Computed values

HSE06 hybrid DFT run on magnesium chromium sulfide MgCr₂S₄ (space group Fd-3m, cubic), constrained to the CdCr₂S₄ lattice finished: largest spin moment on one atom = 3.091 μB
rVV10 run on VSnS4 (space group C2/m) finished: volume = 21 Å³ per atom